Computed values

formula  case  theory  remark  activation barrier (from the adsorbed state) [eV]  transition-state energy (relative to the separated reactants) [eV]  reverse barrier (from the adsorbed products) [eV]  overall barrier (largest rise from any state to a later one, desorption included) [eV]
Si(100)-(2×1), with one Cl on each dimer atom  etch step (*Si)2(*SiCl)Si• + NF3(g) → (*Si)2(*SiCl)SiF + NF2(g) (the dangling bond taking F from NF3), 1.18 nm² cell  rev-vdW-DF2//r²SCAN+rVV10  r2SCAN+rVV10 missed its lab check on barriers; semilocal DFT tends to lower or remove radicals' barriers  0.03  -0.13  2.94  0.12